| Compound | Space group | Case | Theory | Result |
|---|---|---|---|---|
| La-Ni-Pt-Sn compound La3NiPt2Sn3 | P-62m | - | DFT (r2SCAN) | reflectivity (450 nm) 48 %; reflectivity (550 nm) 48 %; reflectivity (633 nm) 53 %; reflectivity (650 nm) 53 % |
| sodium beryllium oxide (Na3BeO3) | P2_1/c | - | hybrid DFT (HSE06) | calculated band-gap energy 2.3 eV |
| yttrium cobalt nickel germanide (Y2Co3NiGe4) | P-4m2 | - | DFT (r2SCAN) | ρλ product along the least favorable axis 23.3 ×10⁻¹⁶ Ω m² |
| manganese titanium vanadium oxide (MnTiV4O12) | C2 | - | r2SCAN+U | O 2p PDOS per atom integrated over occupied states 4.8; barycentre of the filled part of the O 2p band referenced to the valence band edge E_v -3.99 eV |
| sodium phosphite (Na2HPO3) | P2_1/c | - | DFT (r2SCAN) | average electron effective mass 1.80 m₀ |
| BaMgAu4Zn2 | R-3m | - | DFT (r2SCAN) | Ba 5p PDOS per atom integrated over occupied states 6.0; occupied Ba 5p band centre relative to E_F -13.65 eV; Au 5d PDOS per atom integrated over occupied states 9.8; occupied Au 5d band centre relative to E_F -4.74 eV; Zn 3d PDOS per atom integrated over occupied states 10; occupied Zn 3d band centre relative to E_F -7.57 eV |
| RbGdZnSe3 | Cmcm | - | r2SCAN+rVV10 | E above hull 0.0 meV per atom; cohesion energy 4.10 eV/atom; density 5.31 g/cm3 |
| tetraphosphorus nonaoxide (P4O9) | R-3c | - | r2SCAN with spin–orbit coupling | electronic band gap at the r2SCAN+SOC level 5.88 eV |
| Li-Zn-Ga compound Li3ZnGa | P2_1/m | - | DFT (r2SCAN) | shortest Zn–Zn distance 2.57 Å; shortest Li–Li distance 2.62 Å; d_NN(Zn–Ga) 2.62 Å; d_NN(Li–Zn) 2.63 Å |
| Sc2GeO5 | C2/c | - | DFT (r2SCAN) | bulk modulus 129 GPa |
| CuZnP2O7 | P-1 | - | r2SCAN+U | mean-field transition temperature T_MF 23 K; asymptotic Curie temperature -23 K; energy span of the magnon dispersion 12 meV; maximum spin wave speed c_max 8.5 km s⁻¹; slowest magnon speed 0.07 km s⁻¹ |
| Na2Sc(CO3)(PO4) | P2_1/m | - | hybrid DFT (HSE06) | calculated band-gap energy 6.5 eV |
| Rb2NaAlCl6 | Fm-3m | - | r2SCAN with spin–orbit coupling | VB split-off energy 0.067 eV; energy separation of the spin-split valence bands 0.00 meV; k-linear spin-splitting coefficient of the valence band 0.00 eV Å; conduction-electron spin splitting 0.00 meV; spin-splitting parameter α of the conduction band 0.00 eV Å |
| IrInSn3 | Pmma | - | DFT (r2SCAN) | mean interband ε″ (800–2500 nm) 28 |
| B1 yttrium antimonide | - | - | r2SCAN+rVV10 | average atomic basin volume of yttrium from Bader analysis 16.8 Å3; average atomic basin volume of antimony from Bader analysis 42.3 Å3 |
| Y-Au-In compound Y2Au3In | Fmmm | - | DFT (r2SCAN) | DOS(E_F) 0.49 per eV per atom |
| La-Zn-Ga compound LaZn11Ga | C2/m | - | DFT (r2SCAN) | DOS(E_F) 0.23 per eV per atom |
| yttrium magnesium platinum germanide (YMgPt2Ge2) | P-3m1 | - | DFT (r2SCAN) | abs. cross section per particle volume (small sphere in water, 400–700 nm) 21 μm²/μm³; abs. cross section per particle volume (small sphere in water, 700–1350 nm) 5.6 μm²/μm³ |
| Pt-Cu-Ga compound Pt9CuGa2 | P4/mmm | - | DFT (r2SCAN) | imaginary part of the interband dielectric function at 0.5 eV 61; imaginary part of the interband dielectric function at 0.75 eV 51; imaginary part of the interband dielectric function at 1 eV 43; imaginary part of the interband dielectric function at 1.25 eV 28; imaginary part of the interband dielectric function at 1.5 eV 25; imaginary part of the interband dielectric function at 2 eV 36 |
| La2GaAs | Cmcm | - | r2SCAN+rVV10 | elastic stiffness constant C44 23.5 GPa; elastic stiffness constant C55 62.3 GPa; elastic stiffness constant C66 26.0 GPa |
| palladium telluride (Pd4Te) | Fdd2 | - | DFT (r2SCAN) | intraband plasma frequency 3.43 eV; √⟨v_F²⟩ 3.34 ×10⁵ m/s; figure of merit ρ_0λ 15.5 ×10⁻¹⁶ Ω m²; ω_p,min 2.92 eV; maximum plasma frequency 4.13 eV; electrical resistivity times electron mean free path (ρ·λ) for transport along the best axis 12.3 ×10⁻¹⁶ Ω m² |
| Ce4NpS10 | I4/m | - | DFT (r2SCAN) | S 3p PDOS per atom integrated over occupied states 4.4; barycentre of the filled part of the S 3p band referenced to the valence band edge E_v -1.83 eV |
| calcium palladium antimonide (Ca3Pd7Sb4) | C2/m | 121Sb Mössbauer spectrum | DFT (r2SCAN) | mean isomer shift δ with respect to InSb 1.46 mm/s |
| Rb2PuTa3O12 | R-3m | - | r2SCAN+U | magnitude of the Pu spin magnetic moment with spin-orbit coupling 1.15 Bohr magnetons |